Compound; System; Functional; Remark; Result
hydroxylated α-cristobalite SiO₂(101) with 4.9 single silanols per nm²; "reaction O-Y(MeCp)2* + O3 → O-Y(MeCp)(MeCpO3)* (oxidant's insertion; following O-H* + Y(MeCp)3 → O-Y(MeCp)2* + MeCpH; the grafted Y is bonded to one O and one OH of the surface), 1.63 nm² supercell"; RPBE//r²SCAN+rVV10; "not checked against measurements; one determinant describes ozone poorly"; "transition-state energy relative to the separated reactants -0.03 eV; reverse activation barrier E_a(rev) 0.34 eV"
SiN:H (Si-rich, amorphous, H content 13 at.%, model Si₅₂N₅₆H₁₆); reaction Si-H + H2 → Si-H + H2 of one molecule with one Si-H bond, mean value for 3 representative bonds; r²SCAN+rVV10; "barely checked against measurements; the glass is a bond-switching model; probably about 0.2 eV too low, to judge by coupled cluster on molecules"; "saddle-point energy (isolated molecule + pristine glass taken as zero) 2.53 eV; reaction barrier measured from the molecule's most stable state beside the bond 2.41 eV"
As₂Se₃ in non-crystalline form; reaction As-Se + HCl → As-Cl + H-Se of one molecule with one As-Se bond, one site chosen for a low-lying TS, d(As–Se) = 2.42 Å, ∠As–Se–As = 105°, 3 Se on the attacked As, 2 As on the leaving Se; PBE0-D3(BJ) on r²SCAN+rVV10 geometries; "barely checked against measurements; a learned potential made the glass; probably about 0.2 eV too low, to judge by coupled cluster on molecules; the attacked bond doesn't fully break"; "saddle-point energy (isolated molecule + pristine glass taken as zero) 0.29 eV; reaction barrier measured from the molecule's most stable state beside the bond 0.72 eV"